Computed values

formula; space group; theory; result
HgIrF6; R-3, No. 148; r²SCAN shifted to the HSE06 gap; "n⊥c (λ = 589 nm) 1.89; refractive index n in the crystallographic c direction at λ = 589 nm 2.06"
K4Cd2SnGe; Amm2; r²SCAN shifted to the HSE06 gap; "refractive index along the a axis at 589 nm 3.99; b-axis refractive index at 589 nm 2.47; refractive index n in the crystallographic c direction at λ = 589 nm 4.41"
Rb2TaSCl5; I4mm, No. 107; r²SCAN+rVV10 shifted to the HSE06 gap; "n⊥c (λ = 589 nm) 1.92; refractive index n in the crystallographic c direction at λ = 589 nm 2.13"
Rb2CeS2Cl2; I4/mmm; r²SCAN+rVV10 shifted to the HSE06 gap; "n⊥c (λ = 589 nm) 2.22; refractive index n in the crystallographic c direction at λ = 589 nm 1.87"
Ce2PoO2; I4/mmm; r²SCAN shifted to the HSE06 gap; "n⊥c (λ = 589 nm) 2.68; refractive index n in the crystallographic c direction at λ = 589 nm 2.59"
AcCoTcO6; P312, No. 149; r²SCAN+U shifted to the HSE06 gap; "n⊥c (λ = 589 nm) 2.71; refractive index n in the crystallographic c direction at λ = 589 nm 2.49"
Rb2US4; I4/mmm; r²SCAN+rVV10 shifted to the HSE06 gap; "n⊥c (λ = 589 nm) 1.57; refractive index n in the crystallographic c direction at λ = 589 nm 3.01"
Tl3Ce2NpS6; C2/m, No. 12; r²SCAN+rVV10 shifted to the HSE06 gap; "refractive index along c* at a wavelength of 589 nm 2.53; refractive index along the a axis at 589 nm 2.66; b-axis refractive index at 589 nm 2.66"
AgV2O6; P-1, No. 2; r²SCAN shifted to the HSE06 gap; "n at 589 nm along the indicatrix axis 16° from the crystallographic c axis 1.26; refractive index at 589 nm for light polarized at 37° to b 1.36; n (λ = 589 nm, E nearly ⊥ bc) 2.41"
C10H12N2O11S2U; P-1, No. 2; r²SCAN+rVV10 shifted to the HSE06 gap; "refractive index at 589 nm for light polarized at 28° to b 1.63; 589 nm refractive index along an indicatrix axis inclined at 7° to a 1.76; n at 589 nm along the indicatrix axis 18° from the crystallographic c axis 1.85"
Cs2CO3; P21/c, No. 14; r²SCAN shifted to the HSE06 gap; "n at 589 nm along the indicatrix axis 40° from the crystallographic c axis 1.59; b-axis refractive index at 589 nm 1.64; 589 nm refractive index along an indicatrix axis inclined at 33° to a 1.65"
Rb3NaAg2Bi2; Pm, No. 6; r²SCAN+rVV10 shifted to the HSE06 gap; "589 nm refractive index along an indicatrix axis inclined at 33° to a 3.41; b-axis refractive index at 589 nm 4.32; n at 589 nm along the indicatrix axis 46° from the crystallographic c axis 4.85"